Q: What does HSE06 give for β-tridymite SiO2 (P63/mmc)?
A: The calculated band gap is 7.16 eV.
As measured, SiO2 (hexagonal, P3121) has a band gap of 8.9 eV (direct).

Q: What does HSE06 give for MgTi11O20 (Cm)?
A: The calculated band gap is 1.46 eV.

Task: estimate the r2SCAN+rVV10 result for C19H14FN3O3 (P-1).
Answer: calculated band gap 2.69 eV

Q: What does HSE06 give for Na2NbF6 (P42/mnm)?
A: The calculated band gap is 2.43 eV.

Task: estimate the r2SCAN result for Mg7Al3 (C2/m).
Answer: calculated band gap 0.00 eV

Task: estimate the HSE06 result for RaPbI4 (C2/m).
Answer: calculated band gap 3.31 eV

Task: estimate the r2SCAN result for Zr3Co2Ga3 (Cmcm).
Answer: calculated band gap 0.00 eV

Q: What does r2SCAN+rVV10 give for Tl3CeMn2Se6 (C2/m)?
A: The calculated band gap is 0.00 eV.

Task: estimate the HSE06 result for BiNbSe2 (R-3m).
Answer: calculated band gap 0.00 eV

Q: What does GW (G₀W₀@r2SCAN) give for MoO2(HPO4)·H2O (P21/m)?
A: The calculated band gap is 6.00 eV.

Task: estimate the HSE06 result for CrSnS3 (P21/m).
Answer: calculated band gap 0.15 eV

Task: estimate the HSE06 result for BaCaMnS3 (Cmcm).
Answer: calculated band gap 2.80 eV

Task: estimate the HSE06 result for NiCO3 (Pna21).
Answer: calculated band gap 4.97 eV

Task: estimate the HSE06 result for VF5 (P21).
Answer: calculated band gap 4.92 eV

Q: What does r2SCAN give for ScNiBN (P4/nmm)?
A: The calculated band gap is 0.00 eV.

Task: estimate the HSE06 result for Nb15MoO40F (C2).
Answer: calculated band gap 3.30 eV

Q: What does HSE06 give for FePaV2O6 (P1)?
A: The calculated band gap is 1.79 eV.

Q: What does HSE06 give for Mg4FeO5 (P-1)?
A: The calculated band gap is 3.68 eV.

Task: estimate the HSE06 result for RhIrO4 (I41md).
Answer: calculated band gap 0.00 eV

Task: estimate the HSE06 result for AgAu4Bi (P6/mmm).
Answer: calculated band gap 0.00 eV

Task: estimate the HSE06 result for CuGaGeTe4 (I-4).
Answer: calculated band gap 0.79 eV

Task: estimate the r2SCAN result for Ba2SrMg2In2 (R-3m).
Answer: calculated band gap 0.00 eV

Q: What does HSE06 give for La4MnSe7 (Cm)?
A: The calculated band gap is 1.47 eV.

Q: What does HSE06 give for Hf3SiO8 (I-42m)?
A: The calculated band gap is 6.32 eV.

Q: What does HSE06 give for HfIrPdIn (F-43m)?
A: The calculated band gap is 0.00 eV.

Q: What does HSE06 give for Nb2TeS3 (Pm)?
A: The calculated band gap is 0.55 eV.

Task: estimate the HSE06 result for CaGaTeO5 (C2/c).
Answer: calculated band gap 0.00 eV

Task: estimate the r2SCAN result for Zr3Ag2Zn (P4/mmm).
Answer: calculated band gap 0.00 eV

Q: What does r2SCAN+rVV10 give for C9H8O4 (P-1)?
A: The calculated band gap is 3.65 eV.

Task: estimate the HSE06 result for Rb4Cd2PbSn (Amm2).
Answer: calculated band gap 0.44 eV

Q: What does HSE06 give for C9H14GdN3O10 (P-1)?
A: The calculated band gap is 6.28 eV.

Q: What does HSE06 give for Rb3DySc2Te6 (C2/m) (remark: 4f levels left out)?
A: The calculated band gap is 1.70 eV.